formula & system & theory & remark & result \\
\hline
a C vacancy near the interface of SiO2 on 4H-SiC(1-100) & 3.8 Å into the 4H-SiC from interface 2, at a site bonded to 4 Si & HSE & one site in one model; this method missed its lab check & thermodynamic charge-state transition energy (+1/0) measured from the valence band top of amorphous SiO2 4.03 eV; (+1/0) charge transition level below the CBM of amorphous SiO2 3.44 eV; Fermi level above the 4H-SiC VBM at which charge states 0 and -1 have equal formation energy 2.69 eV; EC − E(0/-1) for 4H-SiC 0.44 eV; thermodynamic charge-state transition energy (0/-1) measured from the valence band top of amorphous SiO2 5.18 eV; (0/-1) charge transition level below the CBM of amorphous SiO2 2.29 eV \\
a Ge vacancy near the interface of SiO2 on Si0.75Ge0.25(110) strained to Si & 6.8 Å into the Si0.75Ge0.25 from interface 1, at a site bonded to 1 Ge + 3 Si & HSE & one site in one model; a nearby site is lower; a lower state of another sort isn't counted; this method missed its lab check & thermodynamic charge-state transition energy (-1/-2) measured from the valence band top of amorphous SiO2 4.35 eV; (-1/-2) charge transition level below the CBM of amorphous SiO2 3.12 eV \\